{"formula": "Lu2Ge2O7", "sg": "P41212", "xc": "DFT-r2SCAN", "electron DOS effective mass [m₀]": 0.42, "effective density of states in the conduction band at 300 K [cm^-3]": 6.7e+18, "energy difference between the first and second conduction bands [eV]": 1.16, "hole effective mass [m₀]": 9.5, "density of states effective mass of holes [m₀]": 11, "NV (300 K) [cm^-3]": 8.8e+20}
{"formula": "RbCuF4", "sg": "P21/c", "xc": "DFT-r2SCAN", "electron DOS effective mass [m₀]": 7.1, "effective density of states in the conduction band at 300 K [cm^-3]": 4.7e+20, "energy difference between the first and second conduction bands [eV]": 0.00, "hole effective mass [m₀]": 3.6, "density of states effective mass of holes [m₀]": 7.2, "NV (300 K) [cm^-3]": 4.8e+20}